With DFT (PBEsol), we obtain for Ba2TiVO6 (P4/mmm, no. 123) (under uniaxial strain of +3% in the [001] direction) a volume per atom of 12.4 Å3/atom.